According to ωB97M-V//r²SCAN+rVV10, the reaction O-H* + GaMe3 → O-GaMe2* + CH4 (first ligand exchange) on Si(100)-(2×1), with one OH and one H on each dimer, and every OH on the same side of the row (1.18 nm² cell) (remark: not checked against measurements) has an E_ads before reaction (negative = bound) of -0.93 eV, a reaction energy from separated reactants to separated products of -1.64 eV and a product-complex energy relative to the separated reactants (products adsorbed, not yet desorbed) of -1.53 eV. At the RPBE//r²SCAN+rVV10 level, the etch step (*O)2SiF2 + Cl2(g) → (*O)SiClF2 + *OCl (Cl2 breaking the Si-O back bond) on (0001)-oriented α-quartz (SiO2) with 9.7 × 10¹⁴ geminal surface hydroxyls per cm² (1.44 nm² cell) (remark: not checked against measurements) shows an adsorption energy E_ads before reaction (negative = exothermic) of 0.06 eV. According to RPBE//r²SCAN+rVV10, the reaction SiH2Cl2(g) → SiHCl2* + H* (dissociative adsorption) at the two atoms of one dimer (bare Si and bare Si) on clean Si-terminated Ge(001)-(2×1) (2.56 nm² cell) (remark: not checked against measurements) has an E_ads before reaction (negative = bound) of 0.39 eV and a reaction energy ΔE, separated reactants → product of -1.60 eV.